near-interface Ge dangling bond with three Ge back-bonds at GeO₂/Ge(110), 0.7 Å into the Ge from interface 2 by DFT-HSE06 (remark: one site in one model; shallow levels aren't counted) → stable charge with the Fermi level at the VBM of Ge 0.00 e, stable charge with the Fermi level at the CBM of Ge -1 e